Calculations on an In atom (with a share of the trapped electrons; neighbours O at 2.12, 2.15, 2.30 and 2.31 Å; nearest metal Zn at 2.66 Å; 1.88 Å from the defect) at an O vacancy holding one H (charge -1; as H on metal; the missing O was bonded to 2 In, 1 Ga and 1 Zn; nearest metals In at 1.9 Å, Ga at 1.9 Å, Zn at 2.0 Å, In at 2.7 Å and Ga at 3.6 Å) in a-InGaZnO4 obtained at a quenching rate of 270 K ps⁻¹ with LAK on r2SCAN geometries (remark: such values missed their lab check, which had only other elements; a learned potential made the glass; it may ionize in a larger cell; metals trap two of the electrons, and in HSE06 such forms are almost never as stable as charge +1) yield a nuclear quadrupole interaction constant C_Q(¹¹⁵In) of -378 MHz and an asymmetry parameter η of the electric field gradient tensor of 0.37.